monoclinic Cu2SnS3(010) surface, 17.2 Å film by GGA-PBEsol => mean distance to the closest neighbouring atom 2.287 Å, film thickness t from the outermost nuclear positions 15.64 Å, minimum nearest-neighbour distance 2.199 Å
Mo1 O5 W1 (space group No. 38) by r²SCAN => D(E) averaged from about 0.2 eV below to about 0.2 eV above E_F 0.288 states/eV per atom
C2 Cs2 Pd1 (space group No. 164), gallium-for-carbon substitution (Ga_C), 1 in 12 by r²SCAN => unit-cell parameter a 5.805 Å, c 5.273 Å, d_avg (doped site to nearest atom) 1.864 Å, change in cell volume per atom 4.289 %
Au1 Ge2 Pt1 Zn2 (space group No. 160), silicon-for-germanium substitution (Si_Ge) (next to 1 Au, 3 Pt and 6 Zn), 1 in 8 by GGA-PBEsol => unit-cell parameter a 4.195 Å, c 20.98 Å, mean dopant–neighbour distance over the 10 closest atoms 2.787 Å, change in cell volume per atom -0.770 %
Ge2 N8 Si1 Sn1 Zn4 (space group No. 1) by MACE-MPA-0 (machine-learned potential) => cell volume per atom 12 Å3/atom
hafnon (HfSiO4), (110) surface plane, 9.3 Å film by GGA-PBE (remark: doubtful: it includes the strain energy of another functional's geometry) => specific surface energy 1.2 J/m^2
Ge5 Mn6 Nd1 Si1 (space group No. 187) by GGA-PBE => theoretical density 7.608 g cm⁻³, mean distance to the closest neighbouring atom 2.535 Å, unit-cell parameter a 5.176 Å, c 8.139 Å, Ge–neighbour distance averaged over the 6 closest atoms 2.587 Å, Si–neighbour distance averaged over the 6 closest atoms 2.508 Å
Cd1 Hg1 S2 (space group No. 156), neutral mercury vacancy (V_Hg) (site 2 of 3), 36-atom cell by GGA-PBEsol (remark: doubtful: the moment doesn't fit the electron count, so bands are partly filled on this k-mesh) => net spin magnetic moment per cell 0.591 Bohr magnetons, largest atomic spin magnetic moment 0.076 Bohr magnetons